DFT results

1. Au₆CuIn₂ (P4₂/mnm, No. 136): PET-OMat-S (machine-learned potential) (remark: without LO-TO splitting) highest zone-center phonon frequency 143 cm⁻¹